α-quartz SiO2 (P3221), Zn on Si's site, net spin 2 μB at charge +2 and 1 μB at charge +1; HISS (remark: it has rearranged away from the named sites; the same atoms are lower as another defect; the spin is unsure; such values missed their lab check); reorganisation energy λ for q = +2, starting at the q = +1 equilibrium geometry: 1.44 eV; S (q = +2, from the q = +1 geometry): 56; effective mode energy in charge state +2, one-dimensional +2/+1 configuration coordinate: 21 meV; reorganisation energy λ for q = +1, starting at the q = +2 equilibrium geometry: 1.76 eV; S (q = +1, from the q = +2 geometry): 63; effective mode energy in charge state +1, one-dimensional +2/+1 configuration coordinate: 23 meV
monoclinic hafnium oxide, substitutional Ni on the Hf site (NiHf), spin magnetic moments of 2 and 1 μB in charge states -2 and -3, respectively; HSE06 (remark: from an extrapolated curve; such values missed their lab check); reorganisation energy λ for q = -3, starting at the q = -2 equilibrium geometry: 1.51 eV
β-silicon nitride (P6<sub>3</sub>/m, no. 176), substitutional Mn on the Si site (MnSi), spin magnetic moments of 4 and 5 μB in charge states -1 and -2, respectively; HSE06 (remark: such values missed their lab check); reorganisation energy λ for q = -1, starting at the q = -2 equilibrium geometry: 0.81 eV; S (q = -1, from the q = -2 geometry): 10; effective mode energy in charge state -1, one-dimensional -1/-2 configuration coordinate: 72 meV; reorganisation energy λ for q = -2, starting at the q = -1 equilibrium geometry: 0.82 eV; S (q = -2, from the q = -1 geometry): 11; effective mode energy in charge state -2, one-dimensional -1/-2 configuration coordinate: 67 meV
silicon (Si), substitutional Fe (FeSi), spin magnetic moments of 3 and 4 μB in charge states +1 and 0, respectively; DD-r2SCAN (remark: the spin is unsure; such values missed their lab check); reorganisation energy λ for q = +1, starting at the q = 0 equilibrium geometry: 0.06 eV; S (q = +1, from the q = 0 geometry): 3.3; effective mode energy in charge state +1, one-dimensional +1/0 configuration coordinate: 19 meV; reorganisation energy λ for q = 0, starting at the q = +1 equilibrium geometry: 0.08 eV; S (q = 0, from the q = +1 geometry): 3.9; effective mode energy in charge state 0, one-dimensional +1/0 configuration coordinate: 20 meV
4H-silicon carbide, silicon–carbon divacancy (VSi–VC), C(k) and Si(k) sites, spin moment 1 μB in the -1 charge state and 0 μB in the -2 charge state, with the -2 state in a metastable geometry; DD-r2SCAN (remark: such values missed their lab check); reorganisation energy λ for q = -1, starting at the q = -2 equilibrium geometry: 0.36 eV; S (q = -1, from the q = -2 geometry): 5.1; effective mode energy in charge state -1, one-dimensional -1/-2 configuration coordinate: 61 meV; reorganisation energy λ for q = -2, starting at the q = -1 equilibrium geometry: 0.38 eV; S (q = -2, from the q = -1 geometry): 5.3; effective mode energy in charge state -2, one-dimensional -1/-2 configuration coordinate: 65 meV
gallium nitride (GaN), substitutional Rh on the Ga site (RhGa), spin magnetic moments of 2 and 3 μB in charge states 0 and -1, respectively; r2SCAN (remark: such values missed their lab check); reorganisation energy λ for q = 0, starting at the q = -1 equilibrium geometry: 0.55 eV; S (q = 0, from the q = -1 geometry): 12; effective mode energy in charge state 0, one-dimensional 0/-1 configuration coordinate: 40 meV; reorganisation energy λ for q = -1, starting at the q = 0 equilibrium geometry: 0.58 eV; S (q = -1, from the q = 0 geometry): 13; effective mode energy in charge state -1, one-dimensional 0/-1 configuration coordinate: 39 meV